Simulation summary

We ran r²SCAN on Pd(BF4)F3 (P2/c) and found that its volume is 13.8 Å³/atom.
We ran HSE on Ba2IrNbO6 (Fm-3m) and found that its theoretical least direct gap is 2.96 eV.
When CsFeO2 (P63mc) (transition: Curie) is calculated with r2SCAN linear response, the Curie-Weiss temperature by linear response is -1585 K and the magnon bandwidth by linear response is 191 meV.
When KMnH3 (Pm-3m) is calculated with r²SCAN, the volume is 12.3 Å³/atom.
As measured, RbTaCl6 (phase not stated) has a formation enthalpy of -1363.9 kJ/mol (single crystal, 298 K). We ran r2SCAN+rVV10 on RbTaCl6 (Fm-3m) and found that its energy of formation is -1.77 eV/atom.
When SBr2 (P31) is calculated with r2SCAN+D4, the energy of formation is 0.08 eV/atom.
We ran HSE on AgPS3 (C2/m) and found that its theoretical least direct gap is 2.67 eV.
When MnSbTe (P213) is calculated with r²SCAN, the energy of formation is -0.27 eV/atom.
We ran GGA-PBE on ordered GeTe0.5Se0.5 (R3m) and found that its theoretical least direct gap is 0.67 eV.
When BaAlBO4 (P3c1) is calculated with r²SCAN, the net moment is 0.00 μB/atom.
When YCoB4 (Imma) is calculated with r²SCAN, the net moment is 0.13 μB/atom.
When Mg2NCl (I-42d) is calculated with r²SCAN, the energy of formation is -1.28 eV/atom.